O vacancy complexed with added hydrogen near the interface of a GeO<sub>2</sub> film with its Ge(001) substrate, at a depth of 0.4 Å in amorphous GeO<sub>2</sub> from interface 1 | HISS (remark: one site in one model; shallow levels aren't counted; the passivant doesn't stay bonded at the defect) | energetically favored charge state with E<sub>F</sub> at the VBM of germanium 1 e | stable charge state at the Ge CBM -1 e
a Ge dangling bond (backed by three Ge) with B in place of the Ge near the interface of HfO2 on Ge(001), 0.6 Å into the Ge from interface 2, the lower (001) face of Ge against HfO2 | HSE (remark: one site in one model; shallow levels aren't counted) | energetically favored charge state with E<sub>F</sub> at the VBM of germanium 0.00 e | stable charge state at the Ge CBM -1 e